Calculated properties

rev-vdW-DF2//r²SCAN+rVV10 run on CF2/H-diamond(111) adsorption system (one H per top C atom), molecular adsorption, coverage 1.14 nm⁻² (remark: not checked against measurements) finished: adsorbate binding energy Eb (more negative = stronger binding) = -0.13 eV
r²SCAN+rVV10//rev-vdW-DF2 run on H2 on the (211) surface of iridium precovered with 9.1 hydrogen atoms per nm², periodic surface cell of 1.09 square nanometres (remark: the same calculation in rev-vdW-DF2 missed its lab check on clean surfaces) finished: adsorption energy ΔE_ads (exothermic negative) = -0.07 eV
rev-vdW-DF2 run on MoOCl/Si-terminated Mo3Si(110) with an O precoverage of 11.8 nm⁻², periodic surface cell of 1.35 square nanometres (remark: this method missed its lab check on clean surfaces; the surface itself rearranges; the layer rearranges into a higher form than its reference, and a lower one may exist; the layer has a lower arrangement that the search missed) finished: adsorption energy ΔE_ads (exothermic negative) = -4.85 eV, weakening of adsorption relative to the clean surface (positive if weaker) = 0.36 eV
rev-vdW-DF2 run on RuCp2 adsorbed on Cu(100), with half a layer of Cl in fourfold hollows (c(2×2)), molecular adsorption, coverage 0.99 nm⁻² (remark: not checked against measurements) finished: adsorbate binding energy Eb (more negative = stronger binding) = -0.53 eV
r²SCAN+rVV10//rev-vdW-DF2 run on MoO2(acac)2 adsorbed on Mo(321) precovered with 7.8 O per nm², 1.67 nm² cell, acac: acetylacetonate (remark: the same calculation in rev-vdW-DF2 missed its lab check on clean surfaces) finished: adsorption energy ΔE_ads (exothermic negative) = -4.34 eV
rev-vdW-DF2 run on Al(CH3)3 on the (0001) surface of ruthenium precovered with 9.8 oxygen atoms per nm², periodic surface cell of 1.02 square nanometres (remark: this method missed its lab check on clean surfaces; an adsorbed state may be short-lived) finished: adsorption energy ΔE_ads (exothermic negative) = -1.47 eV, weakening of adsorption relative to the clean surface (positive if weaker) = 0.40 eV
r²SCAN+rVV10 run on CoCp2 adsorbed on fluorinated bixbyite In2O3(111), with 3.4 bridging F per nm², molecular adsorption, coverage 0.56 nm⁻² (remark: not checked against measurements; a self-trapped state could be lower; the gap nearly closes, so it's sensitive to the cell and method; a bond of the surface opens) finished: adsorbate binding energy Eb (more negative = stronger binding) = -1.52 eV
rev-vdW-DF2 run on Ni(iPr-dad)2 adsorbed on Al-terminated NiAl(100), iPr-dad: 1,4-diisopropyl-1,4-diazabutadiene (remark: this method missed its lab check) finished: adsorption energy ΔE_ads (exothermic negative) = -2.64 eV, formation energy ΔEf with respect to solid nickel and gaseous CH4, NH3 and H2 = 13.11 eV
rev-vdW-DF2 run on RhCl(CO)2 adsorbed on silicon-terminated RhSi(011) with the MnP structure (lattice axes b < a < c) and a precoverage of 12.6 Si per nm², periodic surface cell of 1.58 square nanometres (remark: this method missed its lab check on clean surfaces; the surface itself rearranges; an adsorbed state may be short-lived; it may split as it lands; the search may have missed a lower arrangement of the layer) finished: adsorption energy ΔE_ads (exothermic negative) = -3.08 eV, weakening of adsorption relative to the clean surface (positive if weaker) = 0.44 eV
optB88-vdW//rev-vdW-DF2 run on CH3F on the mixed cobalt/silicon-terminated CoSi2 (110) surface (remark: the same calculation in rev-vdW-DF2 missed its lab check) finished: adsorption energy ΔE_ads (exothermic negative) = -0.32 eV, E_f [CH4(g)/HF(g)/H2(g) reference] = 0.75 eV
optB88-vdW//rev-vdW-DF2 run on Si3H8 on NiSi(111) (Ni/Si termination) precovered by N,N′-diisopropylacetamidinate at 1.3 per nm², 1.54 nm² cell, iPr-amd: N,N'-diisopropylacetamidinate (remark: the same calculation in rev-vdW-DF2 missed its lab check on clean surfaces; an adsorbed state may be short-lived; only a state on top of the layer, and a chemisorbed one may have been missed; it may split as it lands) finished: adsorption energy ΔE_ads (exothermic negative) = -0.69 eV
ωB97M-V//r²SCAN+rVV10 run on ZrCl4 on AlN(0001) with 0.75 F per top Al atom, molecular adsorption, coverage 1.00 nm⁻² (remark: not checked against measurements; the slab has an unscreened polarization field; a bond of the surface opens) finished: adsorbate binding energy Eb (more negative = stronger binding) = -3.40 eV